First-principles data

amorphous InGaZnO4 of low density (5.53 g/cm³), O atom (bonded to 1 In, 2 Ga and 1 Zn; to 1 In and 2 Ga without the defect; 3.12 Å from the defect) at interstitial H (charge +1; as a hydroxyl; nearest metals Zn at 2.6 Å, In at 2.7 Å, In at 2.8 Å, Ga at 3.2 Å and Ga at 3.2 Å) by r²SCAN (remark: such values missed their lab check; a learned potential made the glass; includes a lasting rearrangement of the glass) → quadrupole coupling C_Q of ¹⁷O 4.51 MHz, field-gradient asymmetry η 0.66
a-SiO₂ (4.1 OH/nm²), etch step (*O)SiF3 + CH3F(g) → *OCH3 + SiF4(g) (CH3F breaking the last Si-O back bond; once the site has reacted with 2 HF), at the Si that starts bonded to F at 1.56, F at 1.57, F at 1.57 and O at 1.60 Å, whose 1.60 Å bond breaks, 1.45 nm² cell by RPBE//r2SCAN+rVV10 (remark: r2SCAN+rVV10 missed its lab check on barriers; one patch of a glass that a learned potential made; one site of one small amorphous model; the surface is metastable, as it has a lower form) → activation barrier (from the adsorbed state) 2.31 eV, transition-state energy (relative to the separated reactants) 2.42 eV, reverse barrier (from the adsorbed products) 2.16 eV, overall barrier (largest rise from any state to a later one, desorption included) 2.42 eV